{"formula": "trigonal Al2SeS", "sg": "P3m1", "case": "+1.6% biaxial strain in (0001), no Poisson relaxation", "xc": "DFT (LDA)", "total energy per atom referenced to zero strain [meV/atom]": 4.122, "mean in-plane stress (negative in compression) [GPa]": 2.035}
{"formula": "BiSbSe2Te", "sg": "R3m", "case": "-1.5% biaxial strain in the (0001) plane", "xc": "revPBE+D3", "total energy per atom referenced to zero strain [meV/atom]": 3.418, "mean in-plane stress (negative in compression) [GPa]": -1.214}
{"formula": "tetragonal Zn2MgO3", "sg": "I-4m2", "case": "-1.2% (001) biaxial strain", "xc": "revPBE", "total energy per atom referenced to zero strain [meV/atom]": 1.205, "mean in-plane stress (negative in compression) [GPa]": -1.238}
{"formula": "Ta2W3N5", "sg": "Cm", "case": "+3% biaxial strain in the (010) plane", "xc": "MACE-MPA-0 (machine-learned potential)", "total energy per atom referenced to zero strain [meV/atom]": 33.05, "mean in-plane stress (negative in compression) [GPa]": 16.29}
{"formula": "orthorhombic Sn2HfSiO8", "sg": "Cmmm", "case": "+3% (001) biaxial strain", "xc": "MACE-MPA-0 (machine-learned potential)", "total energy per atom referenced to zero strain [meV/atom]": 18.85, "mean in-plane stress (negative in compression) [GPa]": 8.289}
{"formula": "selenospinel Rh2CuSe4", "case": "-1% (110) biaxial strain", "xc": "DFT (PBEsol)", "total energy per atom referenced to zero strain [meV/atom]": 1.205, "mean in-plane stress (negative in compression) [GPa]": -1.065}
{"formula": "monoclinic HgCd7S8", "sg": "Cm", "case": "-2% (010) biaxial strain", "xc": "CHGNet 0.3.0+D3(BJ) (machine-learned potential)", "total energy per atom referenced to zero strain [meV/atom]": 3.119, "mean in-plane stress (negative in compression) [GPa]": -0.882}
{"formula": "tetragonal RuTiSr2O6", "sg": "P4/mmm", "case": "+1.5% (001) biaxial strain", "xc": "PET-OMAD-S (machine-learned potential)", "total energy per atom referenced to zero strain [meV/atom]": 5.435, "mean in-plane stress (negative in compression) [GPa]": 4.827}
{"formula": "tetragonal AlGaP2", "sg": "P-4m2", "case": "+1.5% (001) biaxial strain", "xc": "PBE+D4", "total energy per atom referenced to zero strain [meV/atom]": 4.095, "mean in-plane stress (negative in compression) [GPa]": 1.895}
{"formula": "trigonal GaIn2SbAs2", "sg": "P3m1", "case": "-1.6% [0001] uniaxial strain", "xc": "SevenNet-0 (machine-learned potential)", "total energy per atom referenced to zero strain [meV/atom]": 1.253, "axial stress under uniaxial loading (tensile positive) [GPa]": -0.832}
{"formula": "trigonal SnSi4C5", "sg": "P3m1", "case": "-3.6% (0001) biaxial strain", "xc": "DFT (PBE)", "total energy per atom referenced to zero strain [meV/atom]": 50.39, "mean in-plane stress (negative in compression) [GPa]": -20.41}
{"formula": "rhombohedral Ga2In3AsSb4", "sg": "R3m", "case": "-2.4% (0001) biaxial strain", "xc": "DFT (PBEsol)", "total energy per atom referenced to zero strain [meV/atom]": 11.07, "mean in-plane stress (negative in compression) [GPa]": -2.398}
{"formula": "trigonal SnSi3", "sg": "P3m1", "case": "+0.8% [11-20] uniaxial strain", "xc": "PET-OMAD-S (machine-learned potential)", "total energy per atom referenced to zero strain [meV/atom]": 0.408, "axial stress under uniaxial loading (tensile positive) [GPa]": 0.720}
{"formula": "tetragonal Ag3Co3Fe2", "sg": "P4mm", "case": "+2.4% [100] uniaxial strain", "xc": "EAM (force field)", "total energy per atom referenced to zero strain [meV/atom]": 2.359, "axial stress under uniaxial loading (tensile positive) [GPa]": 2.332}
{"formula": "monoclinic Ni5PtCo3Fe3", "sg": "Pm", "case": "-1.2% [001] uniaxial strain", "xc": "PET-OMat-S (machine-learned potential)", "total energy per atom referenced to zero strain [meV/atom]": 0.878, "axial stress under uniaxial loading (tensile positive) [GPa]": -2.027}
{"formula": "tetragonal SnZnAg2Te4", "sg": "I-42m", "case": "-3% [001] uniaxial strain", "xc": "DFT (PBEsol)", "total energy per atom referenced to zero strain [meV/atom]": 2.392, "axial stress under uniaxial loading (tensile positive) [GPa]": -0.763}
{"formula": "ScAlO3", "sg": "R3c", "case": "-1.2% uniaxial strain along [0001]", "xc": "SevenNet-l3i5+D3(BJ) (machine-learned potential)", "total energy per atom referenced to zero strain [meV/atom]": 0.919, "axial stress under uniaxial loading (tensile positive) [GPa]": -2.472}
{"formula": "tetragonal ZrHfPb2O6", "sg": "I4mm", "case": "+2% biaxial strain in (110), no Poisson relaxation", "xc": "DFT (r2SCAN)", "total energy per atom referenced to zero strain [meV/atom]": 10.39, "mean in-plane stress (negative in compression) [GPa]": 5.746}
{"formula": "orthorhombic W5GeSi2", "sg": "Ima2", "case": "+1.2% (100) biaxial strain", "xc": "PET-MAD-S 1.6 (machine-learned potential)", "total energy per atom referenced to zero strain [meV/atom]": 6.393, "mean in-plane stress (negative in compression) [GPa]": 5.871}
{"formula": "trigonal AlInPSb", "sg": "P3m1", "case": "+2.25% (11-20) biaxial strain", "xc": "DFT (PBEsol)", "total energy per atom referenced to zero strain [meV/atom]": 9.569, "mean in-plane stress (negative in compression) [GPa]": 2.503}
{"formula": "Hf3VCN3", "sg": "I4mm", "case": "+1% biaxial strain in the (001) plane", "xc": "PET-OMat-S (machine-learned potential)", "total energy per atom referenced to zero strain [meV/atom]": 3.820, "mean in-plane stress (negative in compression) [GPa]": 5.264}
{"formula": "orthorhombic Ru2Y2GeSi", "sg": "Pmn2_1", "case": "+1.5% [100] uniaxial strain", "xc": "PET-OMat-S (machine-learned potential)", "total energy per atom referenced to zero strain [meV/atom]": 1.453, "axial stress under uniaxial loading (tensile positive) [GPa]": 1.722}
{"formula": "monoclinic Al2GaP3", "sg": "Cm", "case": "+4.5% [001] uniaxial strain, lateral dimensions fixed", "xc": "DFT (PBE)", "total energy per atom referenced to zero strain [meV/atom]": 20.92, "axial stress under uniaxial loading (tensile positive) [GPa]": 6.951}
{"formula": "rhombohedral ZrMnO3", "sg": "R-3", "case": "+1.6% [1-100] uniaxial strain", "xc": "PET-OMat-S (machine-learned potential)", "total energy per atom referenced to zero strain [meV/atom]": 1.605, "axial stress under uniaxial loading (tensile positive) [GPa]": 2.551}
{"formula": "In3GaSe3S", "case": "sheet, +1.2% biaxial strain in its plane", "xc": "MACE-MPA-0 (machine-learned potential)", "total energy per atom referenced to zero strain [meV/atom]": 2.304, "average in-plane stress (tensile positive) [N/m]": 0.862}
{"formula": "rhombohedral Zn5STe4", "sg": "R3m", "case": "+2.4% (0001) biaxial strain", "xc": "PET-OMat-S (machine-learned potential)", "total energy per atom referenced to zero strain [meV/atom]": 9.027, "mean in-plane stress (negative in compression) [GPa]": 2.092}
{"formula": "monoclinic MoWAl2", "sg": "C2/m", "case": "-1% (001) biaxial strain", "xc": "PET-MAD-S 1.6 (machine-learned potential)", "total energy per atom referenced to zero strain [meV/atom]": 3.719, "mean in-plane stress (negative in compression) [GPa]": -4.031}
{"formula": "cubic Al2Y", "sg": "Fd-3m", "case": "+1.5% (001) biaxial strain", "xc": "PET-OMAD-S (machine-learned potential)", "total energy per atom referenced to zero strain [meV/atom]": 4.634, "mean in-plane stress (negative in compression) [GPa]": 2.474}
{"formula": "trigonal ZnCdS2", "sg": "P3m1", "case": "-2.4% [0001] uniaxial strain", "xc": "DFT (PBE)", "total energy per atom referenced to zero strain [meV/atom]": 3.903, "axial stress under uniaxial loading (tensile positive) [GPa]": -2.159}
{"formula": "rhombohedral Al2NP", "sg": "R3m", "case": "-1% (11-20) biaxial strain", "xc": "PET-OMat-S+D3(BJ) (machine-learned potential)", "total energy per atom referenced to zero strain [meV/atom]": 2.327, "mean in-plane stress (negative in compression) [GPa]": -2.608}
{"formula": "monoclinic TiSiO4", "sg": "C2/m", "case": "-1.5% [010] uniaxial strain", "xc": "PET-MAD-S 1.6+D3(BJ) (machine-learned potential)", "total energy per atom referenced to zero strain [meV/atom]": 2.104, "axial stress under uniaxial loading (tensile positive) [GPa]": -4.696}
{"formula": "Cs2LiSbI6", "sg": "Fm-3m", "case": "+1.5% biaxial strain in the (001) plane", "xc": "SevenNet-0 (machine-learned potential)", "total energy per atom referenced to zero strain [meV/atom]": 1.097, "mean in-plane stress (negative in compression) [GPa]": 0.252}